crystal & system & functional & remark & result \\
\hline
MoBr4* → MoBr3* + Br* on tetragonal MoSi2(112), Si-terminated, 4.0 N(CH3)2 nm⁻² precoverage & 1.24 nm² cell & r2SCAN+rVV10//rev-vdW-DF2 & the same calculation in rev-vdW-DF2 missed its lab check on clean surfaces' barriers; an adsorbed state may be short-lived; the surface itself rearranges; the layer rearranges into a higher form than its reference, and a lower one may exist; the path may rise further; only an estimate, as no saddle converged & activation barrier from the adsorbed reactant 0.94 eV \\
CHF2(a) → CF2(a) + H(a) on the Rh(100) facet & - & rev-vdW-DF2 & this method missed its lab check & activation barrier from the adsorbed reactant 0.21 eV \\
dissociation of adsorbed HCN into CN* and H* on Al-terminated Ni2Al3(10-11) & - & optB88-vdW//rev-vdW-DF2 & the same calculation in rev-vdW-DF2 missed its lab check & activation barrier from the adsorbed reactant 1.41 eV; energy of the transition state relative to the gas-phase reactant -1.13 eV \\
the reaction CH3C(CH2)CH3* → CH3C(CH2)CH2* + H* on Al-terminated NiAl(100) & - & r2SCAN+rVV10//rev-vdW-DF2 & the same calculation in rev-vdW-DF2 missed its lab check & activation barrier from the adsorbed reactant 1.10 eV; energy of the transition state relative to the gas-phase reactant -0.58 eV \\
the reaction HCOOH* → COOH* + H* on Mo(321) precovered with 2.7 CH2CHCH2 per nm² & 1.11 nm² cell & rev-vdW-DF2 & this method missed its lab check on clean surfaces' barriers; the barrier may be too high, as the path starts above the reactants' lowest state & activation barrier from the adsorbed reactant 0.59 eV; reverse activation barrier from the separately adsorbed products 1.12 eV; energy of the transition state less that on the clean surface, both relative to the gas 0.41 eV \\
MoOCl4* → MoCl4* + O* on the Si-terminated Mo3Si(110) surface with 5.9 CH3/nm² preadsorbed & 1.35 nm² cell & optB88-vdW//rev-vdW-DF2 & the same calculation in rev-vdW-DF2 missed its lab check on clean surfaces' barriers; the layer rearranges into a higher form than its reference, and a lower one may exist & activation barrier from the adsorbed reactant 0.70 eV; energy of the transition state relative to the gas-phase reactant -1.70 eV; energy of the transition state less that on the clean surface, both relative to the gas 1.34 eV \\
reaction IrCp(CO)2* → IrCp(CO)* + CO* on Ir(211) precovered with 7.7 O per nm² & 1.82 nm² cell & rev-vdW-DF2 & this method missed its lab check on clean surfaces' barriers; an adsorbed state may be short-lived & activation barrier from the adsorbed reactant 0.03 eV \\
CCOH(ads) → CCO(ads) + H(ads) on Al/Cu-terminated η2-CuAl(001) in the b < c < a axis setting & - & rev-vdW-DF2 & this method missed its lab check & activation barrier from the adsorbed reactant 0.67 eV \\
dissociation of adsorbed Si2H6 into adsorbed SiH3SiH2 and H on Ni/Si-terminated NiSi(010) (b < a < c setting) & - & rev-vdW-DF2 & this method missed its lab check; an adsorbate has partly split; further bonds break past the saddle & activation barrier from the adsorbed reactant 0.25 eV \\
AlH(CH3)2* → Al(CH3)2* + H* on the Al-terminated Al3Ta(110) surface with 3.6 N(CH3)2/nm² preadsorbed & 1.4 nm² cell & optB88-vdW//rev-vdW-DF2 & the same calculation in rev-vdW-DF2 missed its lab check on clean surfaces' barriers & activation barrier from the adsorbed reactant 0.49 eV; energy of the transition state relative to the gas-phase reactant -0.53 eV; energy of the transition state less that on the clean surface, both relative to the gas 0.67 eV \\
the reaction IrCl(CO)3* → Ir(CO)3* + Cl* on Al/Ir-terminated IrAl(110) precovered with 3.9 C2H5 per nm² & 1.02 nm² cell & optB88-vdW//rev-vdW-DF2 & the same calculation in rev-vdW-DF2 missed its lab check on clean surfaces' barriers; the saddle has no imaginary mode on a rigid slab & activation barrier from the adsorbed reactant 0.28 eV \\
reaction Ru(CH2CHCHCH2)(PhEt)* → Ru(PhEt)* + CH2CHCHCH2* on Ru(10-15) precovered with 11.8 H per nm² & 1.69 nm² cell, PhEt: ethylbenzene & rev-vdW-DF2 & this method missed its lab check on clean surfaces' barriers; an adsorbate's ring lies on the surface, and has nearly left its metal & activation barrier from the adsorbed reactant 0.47 eV \\
the reaction Ru(C6H6)(chd)* → Ru(chd)* + C6H6* on Al-terminated RuAl(100) precovered with 14.9 Al per nm² & 1.61 nm² cell, chd: 1,3-cyclohexadiene & optB88-vdW//rev-vdW-DF2 & the same calculation in rev-vdW-DF2 missed its lab check on clean surfaces' barriers; the barrier may be too high, as the path starts above the reactants' lowest state; the layer is metastable; DFT didn't follow the whole path & activation barrier from the adsorbed reactant 1.55 eV; energy of the transition state relative to the gas-phase reactant 0.58 eV \\
the reaction ZrHCp2Cl* → ZrCp2Cl* + H* on Al-terminated D023-ZrAl3(110) & - & optB88-vdW//rev-vdW-DF2 & the same calculation in rev-vdW-DF2 missed its lab check; an earlier saddle may be higher & activation barrier from the adsorbed reactant 0.73 eV \\
the reaction Al(CH3)2ClI* → Al(CH3)2Cl* + I* on Al/Cu-terminated θ-CuAl2(101) & - & r2SCAN+rVV10//rev-vdW-DF2 & the same calculation in rev-vdW-DF2 missed its lab check & activation barrier from the adsorbed reactant 0.38 eV \\
the reaction HfHF* → HfF* + H* on Hf/N-terminated HfN(100) & - & optB88-vdW//rev-vdW-DF2 & the same calculation in rev-vdW-DF2 missed its lab check & activation barrier from the adsorbed reactant 1.34 eV \\